First-principles data

We ran r²SCAN on Ni6ZnAl5 (space group Cmmm, no. 65) and found that its elastic stiffness constant C11 is 319 GPa, its elastic stiffness constant C12 is 53.9 GPa, its elastic stiffness constant C13 is 153 GPa, its elastic stiffness constant C22 is 318 GPa, its elastic stiffness constant C23 is 153 GPa and its elastic stiffness constant C33 is 220 GPa.
We ran r2SCAN+U on CaFe2Ti2(PO4)6 (space group R3, no. 146) and found that its elastic stiffness constant C15 is 0.0 GPa.
We ran r²SCAN on Er2Ni2Ga (space group Immm) and found that its elastic stiffness constant C44 is 22.2 GPa, its elastic stiffness constant C55 is 38.7 GPa and its elastic stiffness constant C66 is 63.4 GPa.
We ran r²SCAN on Mg2Pt9In (space group P4/mmm, no. 123) and found that its elastic stiffness constant C11 is 286 GPa, its elastic stiffness constant C12 is 175 GPa, its elastic stiffness constant C13 is 174 GPa, its elastic stiffness constant C33 is 281 GPa, its elastic stiffness constant C44 is 99.5 GPa and its elastic stiffness constant C66 is 107 GPa.